First-principles data

SrPbTi₂O₆ (P4/mmm, No. 123), P4/mmm configuration, 67% heteroatomic pairs by PBE → ρ_calc 6.525 g/cm^3, average nearest-neighbor distance 2.140 Å
Sc3GaAl2N6 (Cm) by r2SCAN → ρ_calc 3.768 g/cm^3, average nearest-neighbor distance 1.949 Å, cell parameter a 11.92 Å, unit-cell edge length b 3.339 Å, lattice parameter c 7.785 Å, β (conventional cell) 103.0 deg
Cd₃MgS₂Se₂ (Cmm2, No. 35) by PBEsol → ρ_calc 4.693 g/cm^3, average nearest-neighbor distance 2.515 Å, cell parameter a 8.358 Å, unit-cell edge length b 8.362 Å, lattice parameter c 5.910 Å, ⟨dNN⟩ (Mg site, 4-fold coordination) 2.512 Å
CdHg₃S₃Te (P3m1, No. 156) by PBEsol → ρ_calc 7.089 g/cm^3, average nearest-neighbor distance 2.575 Å, cell parameter a 4.262 Å, lattice parameter c 13.97 Å, ⟨dNN⟩ (Hg site, 4-fold coordination) 2.638 Å
Cs₂TlNiF₆ (Fm3̄m, No. 225) by PBE → ρ_calc 5.634 g/cm^3, average nearest-neighbor distance 2.270 Å, cell parameter a 9.118 Å, ⟨dNN⟩ (Ni site, 6-fold coordination) 1.943 Å
TiTa3O8 (P2/m) by PBEsol → ρ_calc 8.748 g/cm^3, average nearest-neighbor distance 1.993 Å, cell parameter a 4.833 Å, unit-cell edge length b 2.919 Å, lattice parameter c 9.671 Å, β (conventional cell) 90.58 deg
HfAs (Fm-3m) by PBE → ρ_calc 10.53 g/cm^3, average nearest-neighbor distance 2.714 Å, cell parameter a 5.427 Å, ⟨dNN⟩ (As site, 6-fold coordination) 2.714 Å
Ca₂HfSnO₆ (Fm3̄m, No. 225) by PBEsol → ρ_calc 5.957 g/cm^3, average nearest-neighbor distance 2.186 Å, cell parameter a 8.081 Å, ⟨dNN⟩ (Ca site, 12-fold coordination) 2.857 Å
V3AlC2 (P63/mmc) by PBEsol → ρ_calc 5.281 g/cm^3, average nearest-neighbor distance 2.119 Å, cell parameter a 2.886 Å, lattice parameter c 17.77 Å, average distance from the V site to its first coordination shell 2.025 Å
YGa₂InN₄ (Pmm2, No. 25) by PBE → ρ_calc 6.954 g/cm^3, average nearest-neighbor distance 2.185 Å, cell parameter a 3.187 Å, unit-cell edge length b 4.704 Å, lattice parameter c 6.358 Å, ⟨dNN⟩ (Ga site, 6-fold coordination) 2.221 Å
FeNi (Pm3̄m, No. 221) by PBE → ρ_calc 8.207 g/cm^3, average nearest-neighbor distance 2.469 Å, cell parameter a 2.851 Å, ⟨dNN⟩ (Ni site, 8-fold coordination) 2.469 Å; vs experimental value: FeNi (tetrataenite, P4/mmm): density = 8.28 g/cm³
MgLaScO₄ (I4mm, No. 107) by r2SCAN → ρ_calc 5.265 g/cm^3, average nearest-neighbor distance 1.982 Å, cell parameter a 3.809 Å, lattice parameter c 11.83 Å, ⟨dNN⟩ (Sc site, 5-fold coordination) 2.313 Å
InNbC2 (P63mc) by PBEsol → ρ_calc 6.312 g/cm^3, average nearest-neighbor distance 2.050 Å, cell parameter a 3.533 Å, lattice parameter c 11.28 Å, ⟨dNN⟩ (Nb site, 4-fold coordination) 2.074 Å
TiNbO4 (I-4m2) by LDA → ρ_calc 4.807 g/cm^3, average nearest-neighbor distance 1.974 Å, cell parameter a 3.888 Å, lattice parameter c 9.361 Å, ⟨dNN⟩ (Ti site, 6-fold coordination) 1.978 Å
Ba₂HfZrO₆ (Fm3̄m, No. 225), biaxially strained by +1% in the (001) plane by PBEsol → ρ_calc 7.210 g/cm^3, average nearest-neighbor distance 2.259 Å, minimum first-shell distance around Zr 2.085 Å, d_max from Zr to its first coordination shell 2.119 Å, (001) out-of-plane strain -0.490 %
Ba₂TiTaO₆ (P4/mmm, No. 123) by PBEsol → ρ_calc 7.581 g/cm^3, average nearest-neighbor distance 2.165 Å, cell parameter a 4.032 Å, lattice parameter c 8.078 Å, ⟨dNN⟩ (Ba site, 12-fold coordination) 2.854 Å
V₆GaSi (Pm3̄, No. 200), biaxially strained by +1.5% in the (001) plane by PBE → ρ_calc 6.148 g/cm^3, average nearest-neighbor distance 2.402 Å, minimum first-shell distance around Ga 2.660 Å, d_max from Ga to its first coordination shell 2.700 Å, (001) out-of-plane strain -1.574 %
La₂CH₂ (I4̄m2, No. 119) by PBEsol → ρ_calc 3.857 g/cm^3, average nearest-neighbor distance 2.389 Å, cell parameter a 4.191 Å, lattice parameter c 14.31 Å, ⟨dNN⟩ (La site, 5-fold coordination) 2.409 Å
WGeO₄ (R3̄m, No. 166) by r2SCAN → ρ_calc 3.204 g/cm^3, average nearest-neighbor distance 1.769 Å, cell parameter a 6.788 Å, lattice parameter c 24.97 Å, ⟨dNN⟩ (W site, 4-fold coordination) 1.793 Å
Pd₃Au₃Al₂ (R3̄m, No. 166) by PBE → ρ_calc 11.87 g/cm^3, average nearest-neighbor distance 2.653 Å, cell parameter a 4.326 Å, lattice parameter c 24.96 Å, ⟨dNN⟩ (Al site, 10-fold coordination) 2.742 Å
Ba₃Sc₂O₅F₂ (I4/mmm, No. 139) by PBEsol → ρ_calc 5.474 g/cm^3, average nearest-neighbor distance 2.278 Å, cell parameter a 4.133 Å, lattice parameter c 22.02 Å, ⟨dNN⟩ (Sc site, 5-fold coordination) 2.062 Å
Sn₈Se₇Te (C2/m, No. 12) by r2SCAN → ρ_calc 6.069 g/cm^3, average nearest-neighbor distance 3.003 Å, cell parameter a 14.85 Å, unit-cell edge length b 8.564 Å, lattice parameter c 7.437 Å, β (conventional cell) 109.4 deg
Li₂BiNbO₆ (Amm2, No. 38) by PBE → ρ_calc 4.447 g/cm^3, average nearest-neighbor distance 1.942 Å, cell parameter a 5.890 Å, unit-cell edge length b 6.777 Å, lattice parameter c 7.705 Å, ⟨dNN⟩ (Bi site, 5-fold coordination) 2.102 Å
CrHfN₂ (P4/mmm, No. 123) by PBEsol → ρ_calc 10.46 g/cm^3, average nearest-neighbor distance 2.159 Å, cell parameter a 3.083 Å, lattice parameter c 4.317 Å, ⟨dNN⟩ (Hf site, 6-fold coordination) 2.173 Å
CaCdAl (P6̄2m, No. 189) by PBEsol → ρ_calc 4.282 g/cm^3, average nearest-neighbor distance 2.927 Å, cell parameter a 7.328 Å, lattice parameter c 4.490 Å, ⟨dNN⟩ (Al site, 9-fold coordination) 3.005 Å
Zn6As3P (R-3m) by PBEsol → ρ_calc 5.560 g/cm^3, average nearest-neighbor distance 2.464 Å, cell parameter a 8.117 Å, lattice parameter c 10.18 Å, ⟨dNN⟩ (Zn site, 4-fold coordination) 2.506 Å
CdZnSn2Sb4 (Ama2) by PBE → ρ_calc 5.424 g/cm^3, average nearest-neighbor distance 2.737 Å, cell parameter a 9.173 Å, unit-cell edge length b 9.182 Å, lattice parameter c 13.12 Å
Na₃Li₂Cl₅ (C2/m, No. 12) by PBE → ρ_calc 2.089 g/cm^3, average nearest-neighbor distance 2.679 Å, cell parameter a 12.92 Å, unit-cell edge length b 3.849 Å, lattice parameter c 9.521 Å, β (conventional cell) 119.1 deg
Fe₃MnNi₂B₆ (Amm2, No. 38) by PBE → ρ_calc 6.904 g/cm^3, average nearest-neighbor distance 1.969 Å, cell parameter a 8.883 Å, unit-cell edge length b 2.938 Å, lattice parameter c 7.460 Å, ⟨dNN⟩ (Mn site, 7-fold coordination) 2.157 Å
MnFe₂Pt₄Pd₅ (Pmmm, No. 47) by PBEsol → ρ_calc 14.40 g/cm^3, average nearest-neighbor distance 2.703 Å, cell parameter a 3.840 Å, unit-cell edge length b 3.840 Å, lattice parameter c 11.57 Å, ⟨dNN⟩ (Pd site, 12-fold coordination) 2.719 Å
AlN (P-6m2) by PBEsol → ρ_calc 3.856 g/cm^3, average nearest-neighbor distance 2.072 Å, cell parameter a 2.817 Å, lattice parameter c 2.568 Å, min. NN distance for Al 2.072 Å; vs experimental value: AlN (2H, P63mc): density = 3.26 g/cm³
Mo₂S₃Se (P2/m, No. 10) by PBE+D3(BJ) → ρ_calc 5.687 g/cm^3, average nearest-neighbor distance 2.418 Å, cell parameter a 5.501 Å, unit-cell edge length b 3.179 Å, lattice parameter c 12.26 Å, β (conventional cell) 90.49 deg